Sc3In2N5 (space group Pm) | r²SCAN | enthalpy of formation: -1.26 eV atom⁻¹
Mo3Mn (space group P4/nmm) | r²SCAN | volumetric mass density: 9.35 g/cm3 | energy above the convex hull of competing phases: 53 meV per atom | energy of cohesion: 4.98 eV atom⁻¹ | density of states at the Fermi energy: 0.48 per eV per atom
MoS3 (space group P-1) | r²SCAN | V/N: 21.9 Å^3/atom
SrNbWO6 (space group P4/mmm) | r²SCAN | net magnetic moment μ: 0.00 μB per atom